First-principles data

formula; symmetry; method; result
Se2Te2Y3; C2/m; r2SCAN+rVV10; "⟨q_Bader⟩(Y) 1.82 e; ⟨q_Bader⟩(Te) -1.26 e; ⟨q_Bader⟩(Se) -1.47 e"
Tl2TbHoS4; P2/m; r2SCAN+rVV10 shifted to the HSE06 gap; "RI at 589 nm (along b) 2.73; refractive index along the a axis at 589 nm 2.73; refractive index at 589 nm normal to the ab plane 2.82"
Ag2Al13; P-1; r2SCAN meta-GGA; "ε_1 at 633 nm -37; imaginary permittivity ε″ at 633 nm 29"
Ni3RhTe8; C2/m; r2SCAN+rVV10; formation energy from the elements -0.30 eV per atom
SbSe3Ti; Pnma; r2SCAN+rVV10; "saturation magnetisation μ_0M_s 0.095 T; DOS spin polarization at E_F 100 %"
Ag3HfF8; Pm-3m; r2SCAN meta-GGA; "4d orbital population per Ag atom (occupied states) 9.7; centroid of the occupied Ag 4d PDOS (E_F = 0) -1.12 eV; 5d orbital population per Hf atom (occupied states) 1.4; centroid of the occupied Hf 5d PDOS (E_F = 0) -5.04 eV; 2p orbital population per F atom (occupied states) 5.6; centroid of the occupied F 2p PDOS (E_F = 0) -3.84 eV"
CaIrZn; Imma; r2SCAN meta-GGA; bulk modulus K 112 GPa
AgMgSrZn; R3m; r2SCAN meta-GGA; "average atomic basin volume of strontium from Bader analysis 23.2 Å³; average atomic basin volume of magnesium from Bader analysis 9.8 Å³; average atomic basin volume of silver from Bader analysis 37.8 Å³; average atomic basin volume of zinc from Bader analysis 33.1 Å³"
Ag2CdSe3SiTe; Cm; HSE06 hybrid DFT; calculated E_gap 1.21 eV
RbAgPuCl5; C2/c; r2SCAN+U; "E above hull 45 meV/atom; mass per unit volume 3.87 g/cm³"
Ag3Sb3ScSe8; R-3m; r2SCAN meta-GGA; "average atomic basin volume of silver from Bader analysis 19.2 Å³; average atomic basin volume of scandium from Bader analysis 10.9 Å³; average atomic basin volume of antimony from Bader analysis 21.7 Å³; average atomic basin volume of selenium from Bader analysis 28.9 Å³"
V3RhN; Pm-3m; r2SCAN meta-GGA; "V 3d PDOS at E_F (states/eV/V atom) 0.84; Rh 4d PDOS at E_F (states/eV/Rh atom) 0.50; N 2p PDOS at E_F (states/eV/N atom) 0.031"
O12P4Th; P-1; r2SCAN meta-GGA; "single-crystal elastic constant C45 -1.9 GPa; single-crystal elastic constant C46 0.2 GPa; single-crystal elastic constant C56 7.1 GPa"
SrF; P4/nmm; r2SCAN+rVV10; formation energy from the elements -3.17 eV per atom
CuSe4Zr2; Fd-3m; r2SCAN meta-GGA; cell volume per atom 23.1 Å³/atom
DyK3Pm2Te6; C2/m; r2SCAN+rVV10; "electron effective mass along [010] 0.41 m₀; electron effective mass along a 0.41 m₀; electron effective mass perpendicular to the ab plane 0.72 m₀"
InZn3Zr12; P4/mmm; r2SCAN meta-GGA; "rigidity modulus 50.0 GPa; Young's modulus 128 GPa; Poisson's coefficient ν 0.28; mass per unit volume 6.97 g/cm³; bulk modulus B 97.8 GPa; universal elastic anisotropy index 0.44"
Ba3Ag2In; Cmmm; r2SCAN meta-GGA; "single-crystal elastic constant C11 43.4 GPa; single-crystal elastic constant C12 13.0 GPa; single-crystal elastic constant C13 17.9 GPa; single-crystal elastic constant C22 45.0 GPa; single-crystal elastic constant C23 16.7 GPa; single-crystal elastic constant C33 39.3 GPa"
Ac2O2S; P-3m1; r2SCAN meta-GGA; formation energy from the elements -3.41 eV per atom
TiNbVW; F-43m; r2SCAN meta-GGA; "ε_1 at 633 nm -0.49; imaginary permittivity ε″ at 633 nm 23"
BGeLa2Pd6; R-3m; r2SCAN meta-GGA; "bare conduction-electron plasma energy E_p 3.01 eV; minimum unscreened ħω_p over polarizations 2.41 eV; first (lowest) plasmon energy 10.72 eV; solar absorptance at zero transmittance 47 %; luminous transmittance of a 10 nm thick film 29 %; width of the energy range where the principal components of Re ε differ in sign 0.00 eV"
LiZnPdF6; P42nm; r2SCAN meta-GGA; saturation magnetisation μ_0M_s 0.11 T
AsBa2GePt6; R-3m; r2SCAN meta-GGA; "Ba 5d PDOS at E_F (states/eV/Ba atom) 0.28; Pt 5d PDOS at E_F (states/eV/Pt atom) 0.30; Ge 4s PDOS at E_F (states/eV/Ge atom) 0.076; Ge 4p PDOS at E_F (states/eV/Ge atom) 0.40; As 4s PDOS at E_F (states/eV/As atom) 0.095; As 4p PDOS at E_F (states/eV/As atom) 0.16"
PdTiZn; Ama2; r2SCAN meta-GGA; largest magnetic moment from the spin density integrated over an atomic sphere 0.60 μB